## Al<sub>2</sub>ZnPtCa (space group I4mm, No. 107)
DFT (PBEsol) results
lowest zone-centre optic mode frequency (negative when imaginary): 98.89 cm^-1
e-ph resistivity at 300 K (I ∥ ab): 12.73 μΩ cm
phonon-induced electrical resistivity in the c direction at 300 K: 18.53 μΩ cm
λ<sub>e</sub>-ph: 0.459
conduction-electron mean free path at 300 K: 7.959 nm